[HISS] V_O–2H complex near the a-SiO₂/a-InGaZnO₄ interface in model 2, in the amorphous SiO₂, 1.8 Å away from interface 2 (remark: one site in one model; a metastable level in HSE06; the same calculation in HSE06 missed its lab check): thermodynamic transition level ε(+1/0) relative to the valence band maximum of amorphous InGaZnO₄ = 2.00 eV